First-principles data

Cu2Cd4S5O in C2/m, monoclinic; GGA-PBEsol; density 5.873 g/cm³; mean distance to the nearest neighbour 2.305 Å; lattice constant a 5.557 Å; lattice constant b 14.09 Å; lattice constant c 5.512 Å; β of the conventional cell 99.20 °